Simulation summary

According to PET-OMat-S (machine-learned potential), Mo3IrN in Pm-3m has a G_H of 136.4 GPa, an aggregate Young's modulus Y (VRH) of 354.4 GPa, an elastic tensor component C11 of 553.4 GPa, an elastic tensor component C12 of 164.8 GPa, an elastic tensor component C44 of 107.3 GPa and a Hill-averaged Poisson ratio of 0.299.
At the rev-vdW-DF2 level, Al₆Se₅S in P3m1 shows a G_H of 18.54 GPa, an aggregate Young's modulus Y (VRH) of 46.34 GPa, an elastic tensor component C11 of 94.46 GPa, an elastic tensor component C12 of 25.03 GPa and an elastic tensor component C13 of 10.36 GPa.